- wurtzite ZnO with Mg on 4.17% of the cation sites, stress-free, one quasi-random Zn46Mg2O48 cell, uniform polarization reversal through the layered hexagonal structure: DFT (LDA) spontaneous polarization (half the charge switched along c) 87.9 μC/cm²
- non-crystalline In-Zn oxide of metal composition In:Zn = 1:3, Zn atom (bonded to 4 O; to 5 O without the defect; 2.59 Å from the defect) at an O vacancy (charge 0; the missing O was bonded to 2 In and 2 Zn; nearest metals Zn at 1.5 Å, In at 1.9 Å, In at 2.4 Å, Zn at 2.6 Å and Zn at 3.0 Å): DFT-r2SCAN (remark: such values missed their lab check; a learned potential made the glass; it may ionize in a larger cell; includes a lasting rearrangement of the glass) quadrupole coupling C_Q of ⁶⁷Zn 21.9 MHz, field-gradient asymmetry η 0.16
- hydroxylated α-cristobalite SiO2(101) (single silanols, 4.9 OH/nm²), C atom (in a molecule with no bond to the surface; bonded to 3 H and C; one of 6 alike) of intact adsorbed 2,2,6,6-tetramethyl-3,5-heptanedione (enol), 0.61 nm⁻² coverage: r²SCAN ΔSCF on r²SCAN+rVV10 geometries (remark: not checked against measurements) core-level C 1s binding-energy shift (relative to C bonded to 3 H and C in gaseous Hthd, 1.54 Å from its heavy neighbour) -0.15 eV, initial-state part of the C 1s shift (relative to C bonded to 3 H and C in gaseous Hthd, 1.54 Å from its heavy neighbour) 0.55 eV, final-state (screening) part of the C 1s shift (relative to C bonded to 3 H and C in gaseous Hthd, 1.54 Å from its heavy neighbour) -0.70 eV
- surface reaction AlH2I_ads → AlH2_ads + I_ads on IrAl(110), Al/Ir termination: r²SCAN+rVV10//rev-vdW-DF2 (remark: the same calculation in rev-vdW-DF2 missed its lab check; a bond is so stretched that an adsorbate may be little more than its pieces; the barrier may be far too high, as the path may not begin at the reactant's lowest pose; the saddle is mainly another motion than the bond's breaking) activation barrier from the adsorbed reactant 0.87 eV